Ni4Rh3 (space group C2/m)
functional: DFT (r2SCAN)
fractional change in magnetic moment per fractional change in volume: 1.14
bulk modulus of elasticity: 227 GPa

Ir2Ni4Sr3 (space group No. 12)
functional: DFT (r2SCAN)
fractional change in magnetic moment per fractional change in volume: 5.40
bulk modulus of elasticity: 70.7 GPa

YFeB (space group P4/nmm)
functional: r2SCAN+rVV10
fractional change in magnetic moment per fractional change in volume: 0.43
bulk modulus of elasticity: 86.2 GPa

Ir4MnW3 (space group No. 139)
functional: DFT (r2SCAN)
fractional change in magnetic moment per fractional change in volume: 1.39
bulk modulus of elasticity: 316 GPa

Ga4Rh3Co (space group No. 123)
functional: DFT (r2SCAN)
fractional change in magnetic moment per fractional change in volume: 2.14
bulk modulus of elasticity: 196 GPa

MoNi12Sn3 (space group P4/mmm)
functional: DFT (r2SCAN)
fractional change in magnetic moment per fractional change in volume: 2.79
bulk modulus of elasticity: 198 GPa

Fe4Zr3Si4 (space group No. 71)
functional: DFT (r2SCAN)
fractional change in magnetic moment per fractional change in volume: 1.52
bulk modulus of elasticity: 151 GPa

cubic Ti3Sb
functional: DFT (r2SCAN)
fractional change in magnetic moment per fractional change in volume: 1.06
bulk modulus of elasticity: 121 GPa

GaRuCoFe (space group No. 216)
functional: DFT (r2SCAN)
fractional change in magnetic moment per fractional change in volume: 0.54
bulk modulus of elasticity: 211 GPa

Al2RhNiCo2Mn2 (space group No. 115)
functional: DFT (r2SCAN)
fractional change in magnetic moment per fractional change in volume: 0.52
bulk modulus of elasticity: 180 GPa

PtFeSb4 (space group No. 10)
functional: DFT (r2SCAN)
fractional change in magnetic moment per fractional change in volume: 3.68
bulk modulus of elasticity: 86.4 GPa

Rh2FeCr (space group No. 47)
functional: DFT (r2SCAN)
fractional change in magnetic moment per fractional change in volume: 0.90
bulk modulus of elasticity: 202 GPa

RuFeCaAs2 (space group No. 119)
functional: DFT (r2SCAN)
fractional change in magnetic moment per fractional change in volume: 0.38
bulk modulus of elasticity: 76.7 GPa

Ni3PdZn4 (space group R-3m)
functional: DFT (r2SCAN)
fractional change in magnetic moment per fractional change in volume: 14.1
bulk modulus of elasticity: 163 GPa

LaCo6Si4 (space group P-6m2)
functional: DFT (r2SCAN)
fractional change in magnetic moment per fractional change in volume: 5.02
bulk modulus of elasticity: 172 GPa

Zn4Ag3F12 (space group No. 204)
functional: DFT (r2SCAN)
fractional change in magnetic moment per fractional change in volume: 0.04
bulk modulus of elasticity: 102 GPa

SmCo2P2 (space group I4/mmm)
functional: DFT (r2SCAN)
remark: 4f moments left out
fractional change in magnetic moment per fractional change in volume: 0.91
bulk modulus of elasticity: 139 GPa

MnTeSe (space group No. 156)
functional: r2SCAN+rVV10
fractional change in magnetic moment per fractional change in volume: 0.46
bulk modulus of elasticity: 35.6 GPa

Y4SbP2 (space group Cmcm)
functional: r2SCAN+rVV10
fractional change in magnetic moment per fractional change in volume: 0.00
bulk modulus of elasticity: 77.9 GPa

Sr4InGe (space group C2/c)
functional: DFT (r2SCAN)
fractional change in magnetic moment per fractional change in volume: 2.12
bulk modulus of elasticity: 16.0 GPa

Pd7Au (space group Fm-3m)
functional: DFT (r2SCAN)
fractional change in magnetic moment per fractional change in volume: 1.59
bulk modulus of elasticity: 178 GPa

GaTiSc2N (space group No. 123)
functional: DFT (r2SCAN)
fractional change in magnetic moment per fractional change in volume: 2.38
bulk modulus of elasticity: 128 GPa

Ni4Pt3 (space group Immm)
functional: DFT (r2SCAN)
fractional change in magnetic moment per fractional change in volume: 0.94
bulk modulus of elasticity: 229 GPa

YHfCo2 (space group P4/mmm)
functional: DFT (r2SCAN)
fractional change in magnetic moment per fractional change in volume: 1.52
bulk modulus of elasticity: 111 GPa